TiTaNbN3 in C2/m; PBEsol (remark: doubtful: it includes the strain energy of another functional's geometry); energy relative to the ordered Imm2 structure: 0.720 meV per atom
monoclinic Al3AsSb2 in Cm; SCAN (remark: doubtful: it includes the strain energy of another functional's geometry); energy relative to the ordered Imm2 structure: 9.199 meV per atom
Ga3P2As in Cm, Cm order; PBE; energy relative to the ordered Imm2 structure: 1.850 meV per atom
orthorhombic BaSrTi2O6 in Amm2; rigid-ion Morse (force field) (remark: doubtful); energy relative to the ordered Imm2 structure: -5.666 meV per atom
monoclinic Hg3S2Se in Cm; revPBE; energy relative to the ordered Imm2 structure: 1.861 meV per atom
In3AsSb2 in Cm, Cm order; SevenNet-l3i5 (machine-learned potential); energy relative to the ordered Imm2 structure: 0.000 meV per atom
orthorhombic SbNbCl4I4 in Pmmm; MACE-MPA-0 (machine-learned potential) (remark: doubtful: it includes the strain energy of another functional's geometry); energy relative to the ordered Imm2 structure: 47.52 meV per atom
monoclinic AlZrTaC3 in C2/m; r2SCAN (remark: doubtful: it includes the strain energy of another functional's geometry); energy relative to the ordered Imm2 structure: 10.12 meV per atom
monoclinic MgZn2O3 in Cc; PBE; energy relative to the ordered Imm2 structure: 0.026 meV per atom
monoclinic HfTaMoC3 in C2/m; LDA (remark: doubtful: it includes the strain energy of another functional's geometry); energy relative to the ordered Imm2 structure: -5.560 meV per atom
BaSrRu2O6 in Pmma, Pmma order with 67% unlike pairs; r2SCAN (remark: doubtful: it includes the strain energy of another functional's geometry); energy relative to the ordered Imm2 structure: 61.27 meV per atom
orthorhombic SrPbRu2O6 in Pmma, Pmma order with 33% unlike pairs; PBEsol (remark: doubtful: it includes the strain energy of another functional's geometry); energy relative to the ordered Imm2 structure: 1.956 meV per atom
monoclinic ordered Ta0.75Nb0.25N in C2/c; SCAN (remark: doubtful: it includes the strain energy of another functional's geometry); energy relative to the ordered Imm2 structure: -1.747 meV per atom
Pb3S2Se in Cmcm; LDA (VWN) (remark: doubtful: it includes the strain energy of another functional's geometry); energy relative to the ordered Imm2 structure: -1.593 meV per atom
monoclinic Ga2AlP3 in Cm; LDA (remark: doubtful: it includes the strain energy of another functional's geometry); energy relative to the ordered Imm2 structure: -0.171 meV per atom
monoclinic Al2GaP3 in Cc; PBEsol; energy relative to the ordered Imm2 structure: -0.041 meV per atom
monoclinic TiWAl2Co2 in Pm; AM05 (remark: doubtful: it includes the strain energy of another functional's geometry); energy relative to the ordered Imm2 structure: 15.43 meV per atom
monoclinic Sc2GaAl2Sb5 in Cm, Cm order with 50% unlike pairs; B3LYP (remark: doubtful: it includes the strain energy of another functional's geometry); energy relative to the ordered Imm2 structure: 3.224 meV per atom
orthorhombic LuYAl2O6 in Pmma, Pmma order with 33% unlike pairs; SevenNet-l3i5 (machine-learned potential); energy relative to the ordered Imm2 structure: 1.196 meV per atom
orthorhombic Ti2HfCN2 in Immm; BLYP (remark: doubtful: it includes the strain energy of another functional's geometry); energy relative to the ordered Imm2 structure: 4.207 meV per atom
monoclinic Ga2AlAs3 in Cm; r2SCAN (remark: doubtful: it includes the strain energy of another functional's geometry); energy relative to the ordered Imm2 structure: -0.312 meV per atom
TiSiTaC3 in C222; PW91 (remark: doubtful: it includes the strain energy of another functional's geometry); energy relative to the ordered Imm2 structure: 40.52 meV per atom